Zn₁₁MnLa in C2/m, monoclinic / r²SCAN / average volume per atom: 16 A^3/atom
In₂Ti₄Hf₂C in Immm, orthorhombic / r²SCAN / average volume per atom: 18 A^3/atom
Al₂PtIrSr in P4/nmm, tetragonal / r²SCAN / average volume per atom: 19 A^3/atom
C₁₅H₁₆O₃S in Pc, monoclinic / r2SCAN+rVV10 / average volume per atom: 9 A^3/atom
cubic ZrCaF₆ in Fm3̄m, cubic / r²SCAN / average volume per atom: 19 A^3/atom
Sn₂Pd₈Hf in C2/m, monoclinic / r²SCAN / average volume per atom: 16 A^3/atom
Ga₃IrNi₂Hf₃ in P6̄2m, hexagonal / r²SCAN / average volume per atom: 16 A^3/atom
CrNa₄O₅ in I4, tetragonal / r²SCAN / average volume per atom: 12 A^3/atom
V₃TiB₄ in Pmm2, orthorhombic / r²SCAN / average volume per atom: 9 A^3/atom
Y2Ni4RhGa3 in P-4m2 / r²SCAN / average volume per atom: 16 A^3/atom
PuPaN₂Se in I4mm, tetragonal / r²SCAN / average volume per atom: 19 A^3/atom
BiPbPdRb in R3m, rhombohedral / r2SCAN+rVV10 / average volume per atom: 33 A^3/atom
Al₄V₅ in I4/mmm, tetragonal / r²SCAN / average volume per atom: 14 A^3/atom
Ni₂MgCl₆ in C2/m, monoclinic / r2SCAN+U+rVV10 / average volume per atom: 21 A^3/atom
TiIn₂NiO₆ in R3, rhombohedral / r2SCAN+U / average volume per atom: 11 A^3/atom
Pu₃NpK₄S₈ in R3̄m, rhombohedral / r2SCAN+rVV10 / average volume per atom: 27 A^3/atom